Simulation summary

compound & case & method & remark & result \\
\hline
a-In-Zn-O (cation ratio In:Zn = 2:1) & O atom (neighbours Zn at 1.97 Å (which has 4 O), In at 2.02 Å (5 O), Zn at 2.04 Å (5 O); 3.74 Å from the defect) at an O vacancy (charge 0; the missing O was bonded to 1 In and 3 Zn; nearest metals Zn at 1.9 Å, In at 2.2 Å, Zn at 2.3 Å, Zn at 2.3 Å and In at 3.3 Å) & LAK with a full core hole on r2SCAN geometries & such values missed their lab check; a learned potential made the glass; includes a lasting rearrangement of the glass & shift of the onset of the O K-edge absorption (relative to the same atom without the defect) -0.57 eV; shift of the centroid of the O K-edge absorption (relative to the same atom without the defect) -0.18 eV \\
a-In-Zn-O (cation ratio In:Zn = 5:1) & O atom (neighbours In at 2.08 Å (which has 5 O), Zn at 2.11 Å (4 O), In at 2.20 Å (5 O), In at 2.36 Å (6 O); 2.85 Å from the defect) at an O vacancy (charge 0; the missing O was bonded to 2 In and 1 Zn; nearest metals Zn at 1.7 Å, In at 2.1 Å, In at 2.5 Å, Zn at 2.7 Å and In at 3.0 Å) & r2SCAN with half a core hole & such values missed their lab check; a learned potential made the glass; it may ionize in a larger cell & shift of the onset of the O K-edge absorption (relative to the same atom without the defect) -0.27 eV; shift of the centroid of the O K-edge absorption (relative to the same atom without the defect) -0.26 eV \\
amorphous In-Ga-Zn oxide (In:Ga:Zn = 1:4:1) & O atom (of a hydroxyl; neighbours Ga at 1.97 Å (which has 4 O), Ga at 1.97 Å (5 O); H at 0.983 Å; 0.98 Å from the defect) at interstitial H (charge +1; as a hydroxyl; nearest metals Ga at 2.4 Å, Ga at 2.4 Å, Ga at 2.7 Å, In at 3.1 Å and Ga at 3.1 Å) & LAK with a full core hole on r2SCAN geometries & such values missed their lab check; a learned potential made the glass & shift of the onset of the O K-edge absorption (relative to the same atom without the defect) 2.05 eV; shift of the centroid of the O K-edge absorption (relative to the same atom without the defect) 1.00 eV \\
a-In-Ga-O (cation ratio In:Ga = 1:1) & hydroxyl's O at interstitial H (charge +1) & LAK with a full core hole on r2SCAN geometries & such values missed their lab check; a learned potential made the glass; some sites include a lasting rearrangement of the glass & shift of the onset of the O K-edge absorption (relative to the same atom without the defect, highest of 32 sites) 2.72 eV; scatter (1σ) of the shift of the onset of the O K-edge absorption (over 32 sites) 0.42 eV; shift of the onset of the O K-edge absorption (relative to the same atom without the defect, mean over the 5 sites where it's bonded to 2 In) 2.23 eV; shift of the onset of the O K-edge absorption (relative to the same atom without the defect, mean over the 9 sites where it's bonded to 2 In and 1 Ga) 1.96 eV; shift of the onset of the O K-edge absorption (relative to the same atom without the defect, mean over the 5 sites where it's bonded to 3 In) 2.22 eV; shift of the onset of the O K-edge absorption (relative to the same atom without the defect, mean over the 9 sites where it's bonded to 1 In and 1 Ga) 1.72 eV \\
amorphous 3:2:1 indium-gallium-zinc oxide & O atom (neighbours Ga at 1.93 Å (which has 4 O), Zn at 1.97 Å (4 O), Ga at 2.00 Å (4 O), In at 2.21 Å (5 O); 2.47 Å from the defect) at an O vacancy (charge +2; the missing O was bonded to 2 In, 1 Ga and 1 Zn; nearest metals Ga at 2.0 Å, In at 2.1 Å, Zn at 2.2 Å, In at 2.2 Å and In at 3.4 Å) & r2SCAN with half a core hole & such values missed their lab check; a learned potential made the glass & shift of the onset of the O K-edge absorption (relative to the same atom without the defect) 0.21 eV; shift of the centroid of the O K-edge absorption (relative to the same atom without the defect) -0.13 eV \\
amorphous 2:1:1 indium-gallium-zinc oxide & hydroxyl's O at interstitial H (charge +1) & r2SCAN with a full core hole & such values missed their lab check; a learned potential made the glass; some sites aren't minima in HSE06; some sites include a lasting rearrangement of the glass & shift of the onset of the O K-edge absorption (relative to the same atom without the defect, highest of 33 sites) 2.58 eV; scatter (1σ) of the shift of the onset of the O K-edge absorption (over 33 sites) 0.30 eV; shift of the onset of the O K-edge absorption (relative to the same atom without the defect, mean over the 7 sites where it's bonded to 2 In and 1 Zn) 1.66 eV; shift of the onset of the O K-edge absorption (relative to the same atom without the defect, mean over the 8 sites where it's bonded to 3 In) 2.04 eV; shift of the onset of the O K-edge absorption (relative to the same atom without the defect, mean over the 4 sites where it's bonded to 1 In, 1 Ga and 1 Zn) 1.89 eV; shift of the onset of the O K-edge absorption (relative to the same atom without the defect, mean over the 3 sites where it's bonded to 1 In and 2 Zn) 1.79 eV \\
a-In-Zn-O (cation ratio In:Zn = 1:3) & O atom (neighbours Zn at 2.06 Å (which has 3 O), In at 2.12 Å (5 O), In at 2.17 Å (5 O), In at 2.33 Å (6 O); 2.72 Å from the defect) at an O vacancy (charge 0; the missing O was bonded to 1 In and 3 Zn; nearest metals Zn at 1.6 Å, Zn at 1.8 Å, Zn at 1.8 Å, In at 2.6 Å and Zn at 3.1 Å) & r2SCAN with half a core hole & such values missed their lab check; a learned potential made the glass & shift of the onset of the O K-edge absorption (relative to the same atom without the defect) -0.41 eV; shift of the centroid of the O K-edge absorption (relative to the same atom without the defect) -0.12 eV \\
a-Ga-Zn-O (cation ratio Ga:Zn = 2:1) & O atom (neighbours Ga at 1.84 Å (which has 4 O), Ga at 1.88 Å (3 O), Zn at 1.94 Å (4 O); 2.94 Å from the defect) at an O vacancy (charge 0; the missing O was bonded to 3 Ga; nearest metals Ga at 1.4 Å, Ga at 1.9 Å, Ga at 2.7 Å, Zn at 3.2 Å and Ga at 3.5 Å) & LAK with a full core hole on r2SCAN geometries & such values missed their lab check; a learned potential made the glass & shift of the onset of the O K-edge absorption (relative to the same atom without the defect) -0.40 eV; shift of the centroid of the O K-edge absorption (relative to the same atom without the defect) 0.06 eV \\